First-principles data

PBEsol ΔSCF on r²SCAN+rVV10 geometries predicts that a surface Cu atom (bonded to 9 Cu, and to C of the adsorbate; 0.1 Å above the adsorbate-free surface's top heavy atom; one of 3 alike) beside reacted ZnEt2 (split into C2H5Zn (on Cu) and C2H5 (on Cu)) on clean Cu(111) surface (coverage 0.67 per nm²) (remark: its lab check passed, but had no case like this; other products may be lower) has an EB(Cu 2p3/2) (EF = 0, calibrated to one experimental line) of 932.64 eV and a Cu 2p3/2 core-level shift with respect to the substrate line of -0.17 eV.